Simulation summary

Formula & System & Functional & Remark & Harmonic wavenumber [cm-1] \\
\hline
amorphous SiO2 with 4.1 OH per nm² & band of the O-H stretch of hydrogen-bonded OH bonded to Si (the lower in wavenumber of 2 such; one mode per cell) at the reacting site before the step O-H* + O-Hf(OH)3* → (O)2Hf(OH)2* + H2O (earlier: HfCl4 binds at O-H and loses Cl as HCl, then H2O replaces the grafted group's Cl with OH, releasing HCl (three times)), 1.5 nm² cell & PBEsol & such values missed their lab check in r2SCAN+rVV10; one small patch, and a learned potential made the glass & 2838 \\